formula  symmetry  system  functional  result
WTa10  C2/m  -  DFT (r2SCAN)  near-Fermi-level density of states (DOS, window half-width ≈ 0.4 eV) 1.170 states/eV per atom
Ti3B4  C2/m  Cd dopant on a Ti site (7-fold site), 1 out of 15  r²SCAN+SOC  near-Fermi-level density of states (DOS, window half-width ≈ 0.4 eV) 0.347 states/eV per atom
BiIn2Ni2  P3m1  (11-20) surface plane, 4.4 Å slab  DFT (r2SCAN)  WF 4.2 eV
Pd2Sr2Ba  Cmc21  (100) surface plane, 4.5 Å slab  hybrid DFT (HSE06)  WF 2.1 eV